compound, space group, theory, result
BaZnGeSe4, Ama2, "r2SCAN, of the electrons alone, at long wavelengths", birefringence 0.231; n 2.355
Ti3CBi, Pm-3m, "r2SCAN+rVV10, with independent particles", imaginary refractive index k of the film at 193 nm 2.32; film refractive index at 193 nm 1.32
Al4SiO7, Pmn2_1, r2SCAN, calculated direct band gap 3.79 eV
orthorhombic ZnSiN2, Pna2_1, r2SCAN with independent particles and HSE06's gap, Vd 42.5; variation of the optical absorption onset with polarisation 0.10 eV; electronic contribution to the relative permittivity at the independent-particle level 4.42; theoretical maximum solar cell efficiency for a film 500 nm thick 0.0 %; optical absorption coefficient α at 589 nm 0.00 per μm